Computed values

MoOI2* dissociation to MoOI* + I* at the (321) surface of molybdenum
functional: harmonic transition-state theory on optB88-vdW//rev-vdW-DF2
remark: the same calculation in rev-vdW-DF2 missed its lab check on barriers; a bond is so stretched that an adsorbate may be little more than its pieces
log10 of the forward rate constant in s⁻¹ (200 °C): 11.6
log10 of the forward rate constant in s⁻¹ (300 °C): 11.7
log10 of the forward rate constant in s⁻¹ (400 °C): 11.7

reaction Ru(dmbd)(CO)* → Ru(CO)* + dmbd* on Ru(0001), dmbd: 2,3-dimethylbutadiene
functional: harmonic transition-state theory on r2SCAN+rVV10//rev-vdW-DF2
remark: the same calculation in rev-vdW-DF2 missed its lab check on barriers; no saddle, as the path falls straight to the products
log10 of the forward rate constant in s⁻¹ (200 °C): 5.4
log10 of the forward rate constant in s⁻¹ (300 °C): 6.6
log10 of the forward rate constant in s⁻¹ (400 °C): 7.5
log10 of the backward rate constant in s⁻¹ (300 °C, per site at unit coverages): 7.0